* WMo3S6Se2 [P3m1], neutral Mo vacancy (site 3 of 3), 36-atom cell, from the pure elements: PET-OMat-S+D3(BJ) (machine-learned potential) formation energy 5.37 eV